Within DFT-r2SCAN, a Ga atom (bonded to 5 O; 3.88 Å from the defect) at an O vacancy (charge 0; the missing O was bonded to 3 In and 1 Zn; nearest metals In at 1.3 Å, In at 2.1 Å, Zn at 2.2 Å, In at 2.9 Å and Ga at 3.0 Å) in amorphous-phase InGaZnO4 (remark: not checked against measurements; a learned potential made the glass; with the core hole its sign may differ) is found to have an initial-state Ga 1s core-level shift (CLS) from the mean Ga binding energy in the defect-free film of 0.16 eV and an initial-state contribution to the Ga 1s binding energy shift, referenced to the same atom with no defect present of 0.04 eV.

A Ga atom (bonded to 4 O; 3.69 Å from the defect) (the lower in shift of 2 such) at an O vacancy holding two H (charge +2; as one H on metal and a hydroxyl; the missing O was bonded to 4 Ga; nearest metals Ga at 1.8 Å, Ga at 2.1 Å, Ga at 2.2 Å, Ga at 2.4 Å and Ga at 3.3 Å) in amorphous Ga2O3 was studied in DFT-r2SCAN (remark: not checked against measurements; a learned potential made the glass; without the cell's charged background, about 0.2 eV higher per unit of positive charge; with the core hole its sign may differ), where its initial-state Ga 1s core-level shift (CLS) from the mean Ga binding energy in the defect-free film equals -0.14 eV and its initial-state contribution to the Ga 1s binding energy shift, referenced to the same atom with no defect present equals 0.13 eV.